DFT results

monoclinic zirconium dioxide (space group P2<sub>1</sub>/c), complex of C at the O position and interstitial H (C<sub>O</sub>–H<sub>i</sub>), charge 0, spin 1/2, on the O site with 3 Zr at a mean 2.09 Å, about C1 symmetry, nucleus: O with 4 Zr at 2.17 to 2.31 Å, 2.91 Å from the atom with the most spin / HSE06 hybrid DFT (remark: this charge is never the stable one; the sign means little, as η is near 1) / ¹⁷O quadrupolar coupling constant C<sub>Q</sub> -0.79 MHz / asymmetry parameter η 0.92
beta-gallium(III) oxide, N at the O position (N<sub>O</sub>), minimum-energy configuration at every charge state / DD-r2SCAN (remark: not checked against measurements) / lowest of the three principal elastic dipole components, charge +1, Fermi level pinned to the VBM (positive = lattice dilation) -6.8 eV / intermediate principal component of the defect elastic dipole in charge state +1, Fermi energy at the valence-band maximum, positive for a defect that expands the host 5.2 eV / elastic dipole tensor, max. principal value (q = +1, E<sub>F</sub> at VBM, > 0 for expansion) 10.6 eV
one Sr atom on a free-standing trigonal-prismatic (1H) WS<sub>2</sub> monolayer lacking one S atom in the upper face and the S atom directly beneath it, at its adsorption site / r2SCAN+rVV10 / QTAIM charge of Sr 1.52 e / m<sub>Hirshfeld</sub>(Sr) 0.00 μ_B / total magnetisation 0 μ_B / minimum Sr–S distance 3.17 Å / minimum Sr–W distance 3.27 Å
V_O defect in amorphous In-Ga oxide, In/Ga = 1/2, O environment 2In + 2Ga, 3-site mean / HSE06 hybrid DFT (remark: a learned potential made the glass; not checked against measurements; the RPA puts such levels lower in energy; some of its traps are shallow in r2SCAN, and may ionise in a larger cell) / E<sub>C</sub> − ε(+2/0), both charge states at one site 0.28 eV
gas-phase reaction e + TiF<sub>4</sub>(AsH<sub>3</sub>) → AsH<sub>3</sub>⁺ + TiF<sub>4</sub> + 2e / ωB97M-V//ωB97X-D3(BJ) (remark: not checked against measurements) / thermochemical reaction threshold ΔE(0 K) 9.82 eV
hydrogen-passivated Si<sub>0.5</sub>Ge<sub>0.5</sub>(100)-2×1 surface with a single H bonded to every dimer atom, etch step (*Si)2Ge(OH)2 + H2O(g) + H2O(g) → (*Si)Ge(OH)3 + *SiH + H2O(g) (H2O breaking the Ge-Si back bond, with a second H2O as the proton's relay; once the site has reacted with 1 H2O), reacting Ge: initial d(Ge-O) = 1.79, 1.81 Å, d(Ge-Si) = 2.40, 2.41 Å, 2.40 Å bond broken, 1.22 nm² supercell / r2SCAN+rVV10 (remark: one random arrangement of the alloy) / transition-state imaginary frequency ν‡ (lower limit) 492 cm⁻¹
methylated amorphous SiO2 (a model of SiOCH), with 2.8 Si-CH3 and 1.4 OH per nm², reaction O-H* + AsH3 → O-AsH2* + H2, 1.45 nm² cell / r2SCAN+rVV10 (remark: one patch of a glass that a learned potential made; the slab may have a lower form) / H-H separation at the saddle point (bond formed in the reaction) 1.06 Å / d<sub>TS</sub>(As–O) of the bond formed in the reaction 2.16 Å / d<sub>TS</sub>(O–H) of the bond cleaved in the reaction 1.16 Å / d<sub>TS</sub>(As–H) of the bond cleaved in the reaction 1.92 Å / lower bound on the magnitude of the imaginary vibrational frequency at the transition state 1355 cm⁻¹ / zero-point energy difference between the transition state and the separated reactants -0.08 eV
C-type yttria, interstitial N (N<sub>i</sub>) / G0W0@r2SCAN + r2SCAN relaxation energies (remark: a lower state may be missing; the host's gap may be too narrow; not converged with the cell's size; not checked against measurements) / (3+/2+) CTL above the VBM 0.74 eV / (0/−) CTL above the VBM 3.25 eV
CoSi2 (space group Fm-3m), free-standing 1.01 nm diameter [110] nanowire, 24 atoms per repeat, as Co8Si16, 300 K, current along the wire / PBEsol on rescaled r2SCAN geometries (remark: not checked against measurements; the k-mesh may miscount a channel; run without spin, though it may be magnetic) / ballistic conductance at E − E<sub>F</sub> = -0.2 eV 6.72 G₀ / ballistic conductance at E − E<sub>F</sub> = -0.1 eV 5.71 G₀ / ballistic conductance at E − E<sub>F</sub> = +0.1 eV 5.95 G₀ / ballistic conductance at E − E<sub>F</sub> = +0.2 eV 5.60 G₀
non-crystalline In–Ga–Zn oxide with [In]:[Ga]:[Zn] = 4:2:3, O atom (bonded to 2 In and 1 Zn; 3.32 Å from the defect) at an O vacancy (charge +2; the missing O was bonded to 4 In; nearest metals In at 2.3 Å, In at 2.3 Å, In at 2.6 Å, In at 2.6 Å and In at 3.3 Å) / r2SCAN meta-GGA (remark: such values missed their lab check; a learned potential made the glass) / ¹⁷O quadrupole coupling constant (C_Q) 5.80 MHz / electric field gradient asymmetry parameter 0.13
conversion of surface-bound BH<sub>3</sub> to surface-bound BH<sub>2</sub> and one H adatom on Rh(111) with acac preadsorbed at an areal density of 1.3 nm⁻², 1.57 nm² cell, acac: acetylacetonate / harmonic transition-state theory on r2SCAN+rVV10//rev-vdW-DF2 (remark: the same calculation in rev-vdW-DF2 missed its lab check on clean surfaces' barriers; the slab's lower magnetic state isn't used) / 200 °C forward rate constant, log10(k/s⁻¹) 12.8 / 300 °C forward rate constant, log10(k/s⁻¹) 13.0 / 400 °C forward rate constant, log10(k/s⁻¹) 13.1
polar o-ZrO<sub>2</sub> with 6.25% of the cations replaced by Ba and 3.12% of the O sites left vacant as compensation, (001) film with ε<sub>xx</sub> = ε<sub>yy</sub> = +2% in the film plane, one quasirandom Zr<sub>30</sub>Ba<sub>2</sub>O<sub>62</sub> supercell, monodomain, index 1 for the long axis, index 3 for the polarization direction relative to fluorite / DFT (PBEsol) (remark: not checked against measurements) / C<sub>44</sub> 65 GPa / C<sub>55</sub> 48 GPa / C<sub>66</sub> 54 GPa